First-principles data

At the r2SCAN+rVV10 level, the ligand transfer F* + Sn(acac)2 → acac* + SnF(acac), which hands acac to a top La atom (originally bonded to 9 F) on LaF3(0001) surface (periodic surface cell, 1.33 nm² in area) (remark: the ligand ends on another atom) shows a O-La distance in the product between the atoms that were meant to bond of 3.53 Å.